Computed values

Q: What does r²SCAN give for CaTiPt2Ge (space group No. 119)?
A: The bulk resistivity × MFP, c direction is 16.97 10⁻¹⁶ Ω m².